HSE06 run on Ca3SnF2 [Cmcm], at 1 GPa finished: theoretical bandgap = 1.51 eV
rVV10 run on C14H8N2Se3 [Pca21, #29], under 8 GPa pressure finished: hole effective mass mh* harmonically averaged over directions = 0.950 mₑ
r2SCAN+rVV10 run on Ge2TeSe6 [C2/m], +1.6% biaxial strain in the (010) plane finished: average volume per atom = 25.3 Å³ per atom
r²SCAN run on Ge2HfTa2 [P4/mbm, #127], under uniaxial strain of -1% in the [110] direction finished: N(E) within ~0.2 eV of EF = 0.221 states/eV per atom, energy relative to the unstrained structure = 1.311 meV/atom, axial stress under uniaxial loading (tensile positive) = -2.594 GPa
r²SCAN run on W2Fe6SiGe3 [I4mm], -1.2% biaxial strain in the (001) plane finished: average volume per atom = 11.6 Å³ per atom
GGA-PBEsol run on BAl3As2P2 [Pm] (remark: doubtful) finished: hole effective mass mh* harmonically averaged over directions = 0.416 mₑ
r²SCAN run on La4Ni3O10Pt [P-1, #2], biaxial ε∥ = -3%, (001) plane finished: average volume per atom = 12.7 Å³ per atom
r²SCAN run on Cr2Fe [Fmmm, #69] finished: average volume per atom = 11.3 Å³ per atom
GGA-PBEsol run on ordered InAs0.875Sb0.125 [R3, #146], +3% axial strain along [11-20] at fixed cross-section finished: energy relative to the unstrained structure = 6.145 meV/atom, axial stress under uniaxial loading (tensile positive) = 2.455 GPa
r²SCAN run on NRuZr2 [Immm, #71] finished: enthalpy of formation = -0.72 eV/atom
MS-B86bl run on Nb3O6Sn [P6322, #182] finished: N(E) within ~0.4 eV of EF = 0.424 states/eV per atom
PET-OMat-S (machine-learned potential) run on ordered In0.6Al0.4P [R3m, #160] finished: enthalpy of formation = -0.36 eV/atom
HSE06 run on ordered Mg0.5Cd0.5Se [Amm2, #38], biaxial ε∥ = -0.5%, (100) plane finished: maximum first-shell Cd–neighbour separation r_max = 2.775 Å, relative change in the (100) interplanar spacing = 0.316 %
HSE06 run on MoS4Se2Ta2 [P-6m2, #187], biaxial ε∥ = +1.5%, (0001) plane finished: N(E) within ~0.2 eV of EF = 0.417 states/eV per atom
MACE-MPA-0 (machine-learned potential) run on LiAu5 [P2/m] finished: average volume per atom = 17.4 Å³ per atom
GGA-PBEsol run on BaO8Pb2Ta2 [R3m, #160] finished: enthalpy of formation = -2.36 eV/atom